Computed values

According to HISS, the carbon–vacancy complex (CSi–VO) in low quartz (silicon(IV) oxide) (net magnetization 1 μB (q = +1), 0 μB (q = 0), metastable geometry for q = +1) (remark: one charge is never the lowest (negative U); such values missed their lab check) has an E(q = +1, R_eq of q = 0) − E(q = +1, R_eq of q = +1) of 3.63 eV and an E(q = 0, R_eq of q = +1) − E(q = 0, R_eq of q = 0) of 3.39 eV. At the r²SCAN ΔSCF on r²SCAN+rVV10 geometries level, a C atom (in C6H5CoO; bonded to O and Co, and to 2 Cu of the surface) of the adsorbed product of the step CoCp(CO)2 → Co(C5H5)(CO)* + CO* on pristine Cu(100) (coverage 0.99 × 10¹⁴ cm⁻²) (remark: its lab check passed, but had no case like this; the product may have lower forms) shows a C 1s BE (vs. E_F, one-point calibration to experiment) of 285.59 eV. At the r²SCAN + Kubo-Greenwood on PBEsol geometries level, a random distribution of Co on the Al sublattice of Al (aluminium) (#225) (concentration of 12.0 per 100 lattice sites, magnetic moments initialized parallel, no lattice vibrations, isotropic average) (remark: this functional tends to overestimate metals' moments) shows a residual electrical resistivity of the up-spin subband alone (initial moments taken as spin up) of 77 μΩ·cm and a spin-resolved residual resistivity for spin opposite to the starting magnetization of 110 μΩ·cm. At the RPBE on r²SCAN geometries level, an added Y atom in a-Ta50Si20N30 (initially placed in the largest voids and relaxed, averaged over sites) (remark: the same calculation in r2SCAN missed its lab check; a learned potential made the glass; other atoms move most in some hops; some hops don't start from their lowest state; single hops understate the barrier to diffusion) shows a migration barrier of the lowest-energy single hop, relative to its starting site of 2.08 eV. At the HSE06-D3(BJ)//r²SCAN+rVV10 level, a neutral In atom on Si's site in biaxially strained H-passivated Si(001)-2×1 (ε = −3.0%) (cell area 2.22 nm²) (remark: its electronic state is in doubt; its k-points omit Γ, so the gap may be too wide) shows a calculated gap of the thin slab with its surface states (with In in the fourth atomic layer (between the dimer rows)) of 0.34 eV, a highest occupied level of the slab (with In in the fourth atomic layer (between the dimer rows), relative to vacuum) of -4.93 eV, a lowest unoccupied level of the slab (with In in the fourth atomic layer (between the dimer rows), relative to vacuum) of -4.60 eV, a calculated gap of the thin slab with its surface states (with In in the fourth atomic layer (under a dimer row)) of 0.31 eV, a highest occupied level of the slab (with In in the fourth atomic layer (under a dimer row), relative to vacuum) of -4.94 eV and a lowest unoccupied level of the slab (with In in the fourth atomic layer (under a dimer row), relative to vacuum) of -4.63 eV. According to r2SCAN meta-GGA, an excess chlorine atom in a-Ru80P20 (in one cell, at the highest saddle of the easiest endless path, with nearby atoms Ru 2.20, Ru 2.24, Ru 2.24, Ru 2.27, Ru 2.29, Ru 2.74 Å away) (remark: a learned potential made the glass) has a Bader atomic charge q(Cl) of -0.58 e, an approximate partial volume of Cl of 19.2 Å3 and a maximum atomic displacement in the host (occurring for Ru) of 0.67 Å. At the PBEsol ΔSCF on r²SCAN+rVV10 geometries level, a C atom (bonded to 2 H and 2 C; one of 2 alike) of intact adsorbed BuNH2 on non-crystalline Al2O3 carrying 7.2 OH per nm² of surface (coverage 0.90 × 10¹⁴ cm⁻²) (remark: not checked against measurements; one small patch, and a learned potential made the glass; the surface is metastable, as it has a lower form) shows a core-level C 1s binding-energy shift (relative to C bonded to 2 H and 2 C in gaseous BuNH2, a mean over 2 such atoms) of -0.19 eV. At the PBEsol on r²SCAN geometries level, substitutional Sn on the W site in amorphous Ni55W45 (site average) (remark: not checked against measurements; a learned potential made the glass; only 1 site gave a value) shows an E_f of the substitutional defect relative to bulk Sn and bulk W of 0.49 eV. At the G0W0@ωB97X-D3(BJ)//ωB97X-D3(BJ) level, gaseous RuH2(PF3)2 (name: dihydridobis(trifluorophosphine)ruthenium) (remark: not checked against measurements) shows an ionization energy of occupied level 13, counted from the highest, degenerate levels grouped of 22.5 eV, an ionization energy of occupied level 14, counted from the highest, degenerate levels grouped of 38.2 eV and an ionization energy of occupied level 15, counted from the highest, degenerate levels grouped of 39.7 eV. At the optB88-vdW//rev-vdW-DF2 level, the reaction NiCp(NO)* → Ni(cyclo[CCHCHCHCH])(NO)* + H* on Ni/Si-terminated NiSi(111) precovered with 4.3 I per nm² (supercell area of 1.16 nm²) (remark: the same calculation in rev-vdW-DF2 missed its lab check on clean surfaces' barriers; the barrier may be too high, as the path starts above the reactants' lowest state; the layer rearranges into a higher form than its reference, and a lower one may exist) shows a transition-state energy referenced to the vapour-phase reactant of -0.01 eV and an E_TS(covered) − E_TS(clean), both relative to the gas phase of 1.09 eV. According to r2SCAN meta-GGA, an In atom (bonded to 5 O; to 6 O without the defect; 2.34 Å from the defect) at an O vacancy (charge +2; the missing O was bonded to 2 In and 2 Zn; nearest metals Zn at 2.1 Å, In at 2.3 Å, Zn at 2.5 Å, In at 3.0 Å and In at 3.6 Å) in amorphous indium-zinc oxide (1:1 In:Zn) (remark: not checked against measurements; a learned potential made the glass; includes a lasting rearrangement of the glass; without the cell's charged background, about 0.2 eV higher per unit of positive charge; with the core hole its sign may differ) has an In 1s binding energy shift in the initial-state approximation, relative to the In mean in the pristine film of 0.42 eV and an initial-state In 1s core-level binding energy shift relative to the same atom in the defect-free structure of 0.49 eV. At the r2SCAN meta-GGA level, a Zn atom (bonded to 4 O; to 3 O without the defect; 2.82 Å from the defect) at interstitial H (charge -1; as a hydroxyl; nearest metals Zn at 2.2 Å, Zn at 2.3 Å, Zn at 2.4 Å, Zn at 2.5 Å and Zn at 2.8 Å) in amorphous Ga-Zn oxide (Ga:Zn = 1:1) (remark: such values missed their lab check; a learned potential made the glass; metals trap two of the electrons; includes a lasting rearrangement of the glass) shows a ⁶⁷Zn quadrupole coupling constant (C_Q) of -18.1 MHz and an EFG tensor asymmetry of 0.66. According to dielectric-dependent r²SCAN hybrid on r²SCAN geometries, Sc substituting for Si at the C-core basal-plane 30° Shockley partial in SiC (carborundum) (#186) (4H polytype, Burgers vector 1/3⟨1-100⟩, line along ⟨11-20⟩, glide plane (0001), core structure: glide set, with its core atoms paired along the line, one defect per 12.3 Å of line) (remark: the same calculation in r2SCAN missed its lab check in Si) has a dislocation binding energy of the defect with charge -1, positive if attractive of 0.98 eV. At the r²SCAN+rVV10 level, perovskite SrZrO3 with 1 Zr replaced by In and 1 O by F in a supercell of 8 formula units (most stable arrangement identified, P1 cell fully relaxed at 0 GPa) (remark: not checked against measurements) shows an ECoN(Zr) of 6, a maximum atomic displacement of Zr relative to its ideal position of 0.12 Å, a mean bond distance around In of 2.139 Å, a shortest In bond length of 2.104 Å, an ECoN(In) of 5.9 and a maximum atomic displacement of In relative to its ideal position of 0.09 Å. According to r²SCAN + Kubo-Greenwood on PBEsol geometries, amorphous Ti24W36N40 (a-Ti24W36N40) (rapidly cooled from the melt, vibrations excluded) (remark: this method missed its lab check on glasses; its elements have begun to separate, so it may depend on the cell's size; a learned potential made the glass) has an electrical resistivity in the T → 0 limit of 241 μΩ·cm. According to PBEsol ΔSCF on r²SCAN+rVV10 geometries, a surface O atom (bonded to H and Zr, and to W of the adsorbate; 0.5 Å above the adsorbate-free surface's top heavy atom) beside intact adsorbed WF6 on hydroxylated (-111) surface of monoclinic ZrO2 with 4.5 bridging OH groups per nm² (coverage 0.75 × 10¹⁴ cm⁻²) (remark: its lab check passed, but had no case like this; a bond of the surface opens) has an O 1s binding energy (referenced to the vacuum level of the adsorbate-free surface, calibrated to one measured line) of 537.04 eV and an O 1s binding energy shift relative to the substrate peak of 2.21 eV.